Computed values

Task: estimate the PBEsol result for a (001) surface slab of Li₂CuSn₂ (about 10 Å thick, with Ag for the outermost Li).
Answer: work function 4.5 eV

Task: estimate the rVV10 result for a free-standing 2D crystal of monoclinic ordered ZrS₁.₂₅Se₀.₂₅Te₀.₅ in Pm (2 layers) (remark: doubtful).
Answer: work function 5.3 eV